First-principles data

compound; symmetry; system; theory; remark; log10 of the vacancies per host atom needed to trap half of the P (100 °C); log10 of the vacancies per host atom needed to trap half of the P (400 °C); log10 of the vacancies per host atom needed to trap half of the P (800 °C)
nickel monosilicide; No. 62; P bound to the Ni vacancy; DFT (r2SCAN); "not checked against measurements; the lowest interstitial has a host atom off its site, which may take a high barrier to reach; in the undisturbed crystal it would dissolve less, bind to vacancies much more strongly and perhaps move faster"; -26.6; -14.8; -9.3